We ran PET-OMAD-S (machine-learned potential) on gold on the palladium site (AuPd) in PdSr2 (I4/mmm, No. 139) (substitution level 1/9) and found that its energy of substitution is -0.31 eV. When scandium on the hafnium site (ScHf) (site 1 of 2) in Zr2Hf4C5 (R-3m, No. 166) (substitution level 1/12) is calculated with r2SCAN+SOC, the mean density of states in a window of roughly ±0.4 eV centred on E_F is 0.322 states/eV per atom. When PdPtMg2 (Cmmm, No. 65) is calculated with DFT (PBEsol), the ΔE_f is -0.77 eV/atom. We ran DFT (r2SCAN) on PdCeP (P63/mmc, No. 194) and found that its mean density of states in a window of roughly ±0.2 eV centred on E_F is 0.984 states/eV per atom, its spin polarization around the Fermi energy is 83.91 % and its highest spin magnetic moment among all atomic sites is 0.875 μ_B. We ran hybrid DFT (HSE06) on Nb14WPt (Cmmm) and found that its mean density of states in a window of roughly ±0.4 eV centred on E_F is 0.850 states/eV per atom. When AlPd8 (I4/mmm, No. 139) is calculated with DFT (r2SCAN), the lattice parameter a is 8.270 angstrom, the lattice constant c is 3.870 angstrom, the density is 11.02 g/cm3, the average nearest-neighbor distance ⟨d_NN⟩ is 2.715 angstrom and the minimum nearest-neighbour distance is 2.703 angstrom. We ran MACE-MPA-0 (machine-learned potential) on tantalum on the hafnium site (TaHf) in AlAuNiHf (P-3m1, No. 164) (substitution level 1/8) and found that its energy of substitution is 1.11 eV. We ran DFT (PBEsol) on a (10-11) film of FeSn (about 8 Å thick) and found that its lattice parameter a is 5.208 angstrom, its unit-cell parameter b is 12.56 angstrom, its average nearest-neighbor distance ⟨d_NN⟩ is 2.538 angstrom and its vertical distance between the top and bottom atoms is 8.661 angstrom. When GaFe5 (100) (C2/m, No. 12) (10.4 Å thick film) is calculated with DFT (PBEsol), the mean density of states in a window of roughly ±0.2 eV centred on E_F is 0.877 states/eV per atom, the spin polarization around the Fermi energy is -23.13 % and the highest spin magnetic moment among all atomic sites is 2.623 μ_B. When the (110) surface of TaNi2Ga (Fm-3m) (4.2 Å film) is calculated with DFT (r2SCAN), the average nearest-neighbor distance ⟨d_NN⟩ is 2.432 angstrom, the film thickness measured between the outermost atomic centers is 2.197 angstrom and the minimum nearest-neighbour distance is 2.415 angstrom. We ran MS-B86bl on a 2D slab of Sb3AsS6 (remark: doubtful) and found that its EA is 4.19 eV. When lithium on the magnesium site (LiMg) (site 1 of 2) in Mg4SrBa5 (P4/mmm, No. 123) (substitution level 1/16) is calculated with HSEsol, the mean density of states in a window of roughly ±0.4 eV centred on E_F is 0.868 states/eV per atom. When PdPt6Ir (P4/mmm, No. 123) is calculated with DFT (PBEsol), the mean density of states in a window of roughly ±0.4 eV centred on E_F is 1.454 states/eV per atom. When Cu substituting for Sn in L12 Pt3Sn (Pm-3m) (12.5% Cu) is calculated with hybrid DFT (HSE06), the mean density of states in a window of roughly ±0.4 eV centred on E_F is 0.378 states/eV per atom. We ran HSE12s on the (001) surface of MnPt3Cu (Cmcm) (3.9 Å film) (remark: not the ground state) and found that its mean density of states in a window of roughly ±0.2 eV centred on E_F is 0.432 states/eV per atom, its spin polarization around the Fermi energy is -7.15 % and its highest spin magnetic moment among all atomic sites is 4.615 μ_B. When the (100) surface of HfAuN (I4/mmm) (7.7 Å film) is calculated with DFT (PBEsol), the surface energy per unit area is 1.62 J/m2. We ran DFT (PBEsol) on Hg2Cd2SSe3 (11-20) (P3m1, No. 156) (8.6 Å thick film) and found that its EA is 4.54 eV. When Cu5Ge (Cmmm, No. 65) is calculated with r2SCAN-L, the mean density of states in a window of roughly ±0.2 eV centred on E_F is 0.306 states/eV per atom. When a 2D slab of BiSbSeTe2 (Cm, No. 8) (layer number N = 1) is calculated with r2SCAN+D3(BJ), the ΔE_f is -0.17 eV/atom. We ran hybrid DFT (HSE06) on antimony on the titanium site (SbTi) in TiAg2Li2S4 (I-42m, No. 121) (substitution level 1/4) and found that its theoretical largest spacing between adjacent energy levels near the Fermi level is 1.031 eV, its theoretical energy separation between the highest filled and lowest empty states is 0.873 eV, its total magnetic moment per cell is 1 μ_B and its highest spin magnetic moment among all atomic sites is 0.151 μ_B. When a neutral antimony antisite on the copper site (SbCu) in Sn2CuNi8Sb (Cm, No. 8) (48 atoms per supercell, pure elements as reference) is calculated with r2SCAN+SOC (remark: doubtful: it includes the strain energy of another functional's geometry), the defect formation enthalpy ΔH_f is 1.54 eV. We ran DFT (r2SCAN) on a neutral gold-site vacancy (VAu) (site 3 of 4) in Ag2Au9Pd (P4/mmm, No. 123) (24 atoms per supercell, pure elements as reference) and found that its defect formation enthalpy ΔH_f is 0.60 eV. We ran hybrid DFT (HSE06) on a (100) film of Pt3Ni (about 8 Å thick, with Co for the outermost Ni) (remark: doubtful) and found that its WF is 5.21 eV. When indium on the nickel site (InNi) in O1-nickel dioxide (P-3m1, No. 164) (substitution level 1/9) is calculated with rVV10, the energy of substitution is 0.67 eV. When BiCa (P4/mmm, No. 123) is calculated with DFT (r2SCAN), the mean density of states in a window of roughly ±0.2 eV centred on E_F is 0.341 states/eV per atom and the average electron speed at the Fermi level is 11.53 10⁵ m/s. When PdK2Te2 (Cmc21, No. 36) is calculated with MACE-MPA-0 (machine-learned potential), the volume is 34.8 Å^3/atom. We ran DFT (r2SCAN) on Al2ZrSi (100) (I4/mmm, No. 139) (7.7 Å thick film) and found that its average nearest-neighbor distance ⟨d_NN⟩ is 2.695 angstrom, its film thickness measured between the outermost atomic centers is 5.827 angstrom and its minimum nearest-neighbour distance is 2.622 angstrom. We ran DFT (r2SCAN) on ruthenium on the bismuth site (RuBi) in bismuth oxyselenide (I4/mmm, No. 139) (Ru doping level: 6.25%) and found that its lattice parameter a is 3.880 angstrom, its lattice constant c is 12.27 angstrom, its mean dopant–neighbour distance over the 4 closest atoms is 2.299 angstrom and its change in cell volume per atom is -0.817 %. When SnInI3 (C2/m, No. 12) is calculated with DFT (r2SCAN), the volume is 41.9 Å^3/atom. When hydrogen on the gallium site (HGa) in IGZO (R3m, No. 160) (substitution level 1/4) is calculated with DFT (PBEsol), the total magnetic moment per cell is 2 μ_B and the highest spin magnetic moment among all atomic sites is 0.178 μ_B. When a 2D slab of Be2H3BO5 (P1, No. 1) (layer number N = 1) is calculated with HSE06+D3(BJ) (remark: doubtful), the VBM depth below vacuum is 5.38 eV. When NiIrY2 (010) (Amm2, No. 38) (5.8 Å thick film) is calculated with DFT (PBEsol), the WF is 3.73 eV.